First-principles data

CrB-type NbB(100) surface, 6.6 Å film | r²SCAN | work function 4.10 eV [experimental value: NbB (Cmcm): work function 3.61 eV (298 K)]